1. reaction Al(N(CH3)2)I* → Al(N(CH3)2)* + I* on Al/Cu-terminated η2-CuAl(001) (axes b < c < a): rev-vdW-DF2 (remark: this method missed its lab check) Ea from the adsorbed reactant 0.39 eV
2. the reaction CH3OH* → CH3* + OH* on Ru(10-15) precovered with 1.8 (EtCp) per nm², 1.69 nm² cell: optB88-vdW//rev-vdW-DF2 (remark: the same calculation in rev-vdW-DF2 missed its lab check on clean surfaces' barriers; only an estimate, as no saddle converged) Ea from the adsorbed reactant 0.43 eV, ETS − E(separately adsorbed products) 1.75 eV
3. Al(CH3)3* → Al(CH3)2* + CH3* on Rh(211) with 7.5 CH3/nm² preadsorbed, slab area 1.07 × 10⁻¹⁴ cm² per cell: rev-vdW-DF2 (remark: this method missed its lab check on clean surfaces' barriers; an adsorbed state may be short-lived; it may split as it lands; the layer rearranges into a higher form than its reference, and a lower one may exist) Ea from the adsorbed reactant 0.97 eV
4. the reaction CH2NH* → CHNH* + H* on Al-terminated NiAl(100): r²SCAN+rVV10//rev-vdW-DF2 (remark: the same calculation in rev-vdW-DF2 missed its lab check) Ea from the adsorbed reactant 0.82 eV, apparent activation energy relative to the gas-phase reactant -2.25 eV
5. cleavage of CH3NCH2CH(CH3)O* into CH3CHCH2NCH3* and O* on the Al/Cu-terminated (101) surface of θ-phase CuAl2: optB88-vdW//rev-vdW-DF2 (remark: the same calculation in rev-vdW-DF2 missed its lab check) Ea from the adsorbed reactant 0.84 eV
6. SiH2Cl2* scission to SiH2Cl* + Cl* on Si-terminated PtSi (011) (axis convention b < a < c) precovered by 17.7 Pt nm⁻², slab area 1.58 × 10⁻¹⁴ cm² per cell: rev-vdW-DF2 (remark: this method missed its lab check on clean surfaces' barriers; an adsorbed state may be short-lived; it may split as it lands; the path may rise further; only an estimate, as no saddle converged; further bonds break past the saddle) Ea from the adsorbed reactant 0.10 eV
7. the reaction HCOOH* → HCO* + OH* on Mo(110) precovered with 2.3 (Cp) per nm², 1.75 nm² cell: rev-vdW-DF2 (remark: this method missed its lab check on clean surfaces' barriers) Ea from the adsorbed reactant 0.18 eV, ETS − E(separately adsorbed products) 1.47 eV
8. reaction Ni(tmeda)Cl2* → NiCl2* + tmeda* on Ni/Si-terminated NiSi(111) precovered with 3.9 I per nm², 1.54 nm² cell, tmeda: tetramethylethylenediamine: r²SCAN+rVV10//rev-vdW-DF2 (remark: the same calculation in rev-vdW-DF2 missed its lab check on clean surfaces' barriers; the path may rise further; only an estimate, as no saddle converged; may be bound too weakly, as this method favours another spin) Ea from the adsorbed reactant 0.36 eV